According to rev-vdW-DF2, the band of the Si-O stretch of OH bonded to Si (mixed with the motion of the slab's own bonds; 5 modes per cell) at the reacting site after the step O-HfCl3* + Me2NNH2 → O-HfCl2(NHNMe2)* + HCl (earlier: HfCl4 binds at O-H and loses Cl as HCl) on alpha-cristobalite SiO2 (101) surface carrying 4.9 × 10¹⁴ single silanols/cm² (1.6 nm² cell) (remark: such values missed their lab check in r2SCAN+rVV10; the product may have lower forms) has an intensity-weighted centroid of the harmonic frequencies of 937 cm-1.